DFT results

CuCo6 (space group No. 12), Ga_{Co} (next to 10 Co and 2 Cu), 1 out of 30; MACE-MPA-0 (machine-learned potential); substitution energy -0.41 eV
Cu2CoCrO4 (space group C2/m), F substituting for O (next to 3 Co and 1 Cu), 1 in 16; DFT (PBEsol); substitution energy 0.91 eV
In2AlAs3 (space group P63mc), Cd substituting for In (site 1 of 2), 1 in 16; DFT (r2SCAN); substitution energy 0.91 eV
HfTiGa2 (space group P4/mmm), W substituting for Hf, 1 in 8; SCAN+rVV10 (remark: doubtful: it includes the strain energy of another functional's geometry); substitution energy 1.23 eV
CoMn3 (space group No. 194), Mo_{Mn}, 1 out of 18; SevenNet-0 (machine-learned potential); substitution energy -0.02 eV
Al3Ti8 (space group No. 12), Zn_{Al} (next to 12 Ti), 1 out of 9; r2SCAN+D3(BJ)-ATM; substitution energy 0.57 eV
G-phase Al12Mn, Sb_{Mn}, 1 out of 4; SevenNet-l3i5 (machine-learned potential); substitution energy 3.60 eV
Ir (space group No. 139), As_{Ir}, 1 out of 36; PET-OMat-S (machine-learned potential); substitution energy 1.27 eV
PtCu3 (space group Pm-3m), Be substituting for Pt, 1 in 8; MACE-MPA-0 (machine-learned potential); substitution energy 0.79 eV
IrNi2MgO6 (space group No. 146), Co_{Ni} (site 1 of 2), 1 out of 8; DFT (r2SCAN) (remark: doubtful); substitution energy -0.36 eV
Pd2BaPSb (space group No. 69), Se_{P}, 1 out of 6; PET-OMat-S (machine-learned potential); substitution energy -0.20 eV
CoCr3Nb2 (space group No. 166), Cu_{Co}, 1 out of 4; r2SCAN+rVV10 (remark: doubtful: a missing or small moment may come from starting with too little spin, or none); substitution energy 0.18 eV
AlGa6As5Sb2 (space group No. 1), Se_{Sb} (next to 3 Al and 1 Ga), 1 out of 6; hybrid DFT (HSE06) (remark: doubtful: it includes the strain energy of another functional's geometry); substitution energy -0.37 eV
Co3Cu3S8 (space group R-3m), Ni substituting for Cu (6-fold site), 1 in 6; DFT (PBEsol); substitution energy -1.22 eV
Zr3O (space group No. 182), H_{O}, 1 out of 6; hybrid DFT (HSE06); substitution energy 5.28 eV
Pd4Mg8Ca (space group No. 12), Cu_{Pd}, 1 out of 8; PET-MAD-S 1.6 (machine-learned potential); substitution energy 1.30 eV
Ni3PdCa2As4 (space group No. 115), In_{Pd}, 1 out of 4; PET-OMat-S (machine-learned potential); substitution energy 1.31 eV
ZnMg2BN3 (space group No. 194), Li_{Zn}, 1 out of 6; DFT (r2SCAN); substitution energy 0.43 eV
MoTa2Se4Te2 (space group No. 156), Sb_{Te} (site 2 of 2), 1 out of 8; r2SCAN+rVV10; substitution energy 1.17 eV
Fe3MnB4 (space group No. 25), Ru_{Fe} (site 3 of 3), 1 out of 12; DFT (PBEsol); substitution energy 0.72 eV
Cu2ZnSnS4 (space group I-4), Y substituting for Sn, 1 in 4; MACE-MPA-0 (machine-learned potential); substitution energy -3.01 eV
Cd3Hg2Te5 (space group Cm), As substituting for Te (site 2 of 5), 1 in 15; PET-OMat-S (machine-learned potential); substitution energy 1.05 eV
Hf3Ge2 (space group No. 127), Co_{Hf} (4-fold site), 1 out of 18; MACE-MPA-0 (machine-learned potential); substitution energy 1.57 eV
Na3GaI4 (space group I4/mmm), Sn substituting for Ga, 1 in 4; DFT-LDA (remark: doubtful: it includes the strain energy of another functional's geometry); substitution energy 1.36 eV
Cs2NbSeCl5 (space group I4mm), S substituting for Se, 1 in 4; DFT-LDA (remark: doubtful: it includes the strain energy of another functional's geometry); substitution energy -0.55 eV
D022 InPd3, Be_{Pd} (site 2 of 2), 1 out of 24; PET-OMat-S (machine-learned potential); substitution energy 0.58 eV
InAu2PdCo (space group No. 156), Mg_{In}, 1 out of 6; r2SCAN+rVV10; substitution energy -0.25 eV
Ga2Pt2ScCa (space group No. 164), Hf_{Sc}, 1 out of 6; DFT (r2SCAN); substitution energy 0.36 eV
4H-SnS2 (space group No. 186), Bi_{S} (site 2 of 2), 1 out of 16; rVV10; substitution energy 1.78 eV
CsHPtF6 (space group C2), Sb substituting for Pt, 1 in 4; BLYP (remark: doubtful: it includes the strain energy of another functional's geometry); substitution energy -1.81 eV
orthorhombic GeS (space group No. 62), Sb_{Ge}, 1 out of 16; DFT (r2SCAN) (remark: doubtful: it includes the strain energy of another functional's geometry); substitution energy 1.04 eV
NiMgCaGe2 (space group No. 119), Sc_{Ca}, 1 out of 5; DFT (r2SCAN); substitution energy -0.07 eV